Calculated properties

crystal  space group  case  method  remark  electron affinity [eV]  measured
tetragonal PbSn4Se5 (lead tin selenide)  I4/mmm, tetragonal  (110) surface plane, 9.0 Å film  r2SCAN+rVV10  -  3.78  -
trigonal WSSe  P3m1, trigonal  atomically thin sheet, 2 layers  PBE+D3(BJ)  doubtful  4.62  -
CdMnBr4 (cadmium manganese bromide)  -  atomically thin sheet  WC  -  4.10  -
trigonal HgZnBiBr (mercury zinc bismuth bromide)  P3m1, trigonal  (11-20) surface plane, 4.7 Å film  PBE  -  3.77  -
BN  P-6m2  sheet, 4 layers  r2SCAN  doubtful  1.21  BN (cubic, F-43m): electron affinity = -0.3 eV
tetragonal HfZrS4 (hafnium zirconium sulfide)  I-4m2, tetragonal  (100) surface plane, 5.1 Å film  r2SCAN  -  4.89  -
monoclinic lanthanum yttriate (010)  P2_1/m, monoclinic  3.8 Å film  PBE0@PBE  -  0.93  -
orthorhombic Ga2AsSb (010)  Pmc2_1, orthorhombic  7.3 Å film  vdW-DF-cx  -  3.99  -